## BiRh2O3F3 (space group P31m)
r2SCAN+rVV10 results
shear modulus: 34 GPa
Young's modulus: 92 GPa

## Rh4Pd3 (space group R-3m, No. 166)
PBEsol results
shear modulus: 108 GPa
Young's modulus: 284 GPa

## LiY2SbO6 (space group R3, No. 146)
r2SCAN results
shear modulus: 50 GPa
Young's modulus: 132 GPa

## Zn2ScGaO5 (space group P63/mmc)
r2SCAN results
shear modulus: 61 GPa
Young's modulus: 165 GPa

## K8Sc9Zr18O18N18 (space group Cm, No. 8)
r2SCAN results
shear modulus: 92 GPa
Young's modulus: 229 GPa

## Rb2PtP2 (space group Cmcm)
r2SCAN+rVV10 results
shear modulus: 13 GPa
Young's modulus: 33 GPa

## Tl2V2O7 (space group P21/c, No. 14)
r2SCAN+U results
shear modulus: 14 GPa
Young's modulus: 38 GPa

## KLaHf2Te2O12 (space group P-3, No. 147)
r2SCAN results
shear modulus: 34 GPa
Young's modulus: 88 GPa

## MoTeO6 (space group R-3, No. 148)
r2SCAN results
shear modulus: 104 GPa
Young's modulus: 216 GPa

## Sc5SbSe4 (space group Immm, No. 71)
r2SCAN results
shear modulus: 44 GPa
Young's modulus: 113 GPa

## Tb2Tc3Ga (space group R-3m)
r2SCAN results
shear modulus: 50 GPa
Young's modulus: 135 GPa

## LiMgMnIn12Ga2As16 (space group Fmm2, No. 42)
r2SCAN+rVV10 results
shear modulus: 25 GPa
Young's modulus: 66 GPa

## In4HfSe2S6 (space group R3m, No. 160)
r2SCAN+rVV10 results
shear modulus: 23 GPa
Young's modulus: 60 GPa

## CsMg2Rh8Ge2As3 (space group P4/mmm, No. 123)
r2SCAN results
shear modulus: 53 GPa
Young's modulus: 132 GPa

## Ge10Se17F6 (space group C2, No. 5)
r2SCAN+rVV10 results
shear modulus: 9 GPa
Young's modulus: 23 GPa

## CaScHf3N5 (space group P63mc)
r2SCAN results
shear modulus: 150 GPa
Young's modulus: 366 GPa

## Rb2TlAsO3 (space group P213, No. 198)
r2SCAN results
shear modulus: 12 GPa
Young's modulus: 32 GPa

## La2GaAl3 (space group R-3m, No. 166)
r2SCAN results
shear modulus: 47 GPa
Young's modulus: 115 GPa

## La3ScO (space group Pm-3m, No. 221)
r2SCAN+rVV10 results
shear modulus: 32 GPa
Young's modulus: 82 GPa

## Co2NiSi (space group I-4m2, No. 119)
r2SCAN results
shear modulus: 88 GPa
Young's modulus: 231 GPa

## NbNi6Al (space group Pm-3m, No. 221)
r2SCAN results
shear modulus: 110 GPa
Young's modulus: 282 GPa

## YCuO3 (space group Pbcm, No. 57)
r2SCAN+U results
shear modulus: 68 GPa
Young's modulus: 175 GPa

## V2O5 (divanadium pentoxide) (space group C2/m, No. 12)
r2SCAN+D4 results
shear modulus: 19 GPa
Young's modulus: 48 GPa

## Cd4(BH4)I7 (space group P3m1, No. 156)
r2SCAN+rVV10 results
shear modulus: 8 GPa
Young's modulus: 20 GPa